Calculated properties

Crystal, Symmetry, Functional, Remark, Result
Sc2HfZn, P4/mmm, DFT-r2SCAN, without LO-TO splitting, top zone-centre optical mode 193 cm-1
InGaS₂Se, Cm, SevenNet-0+D3(BJ) (machine-learned potential), -, atomic volume 23.9 Å³ per atom
Ti₃WPt₂, P4/mmm, HISS, -, DOS near EF (about ±0.2 eV) 0.510 states/eV per atom
Zr₂S, P6₃/mmc, DFT (LDA), without LO-TO splitting, top zone-centre optical mode 335 cm-1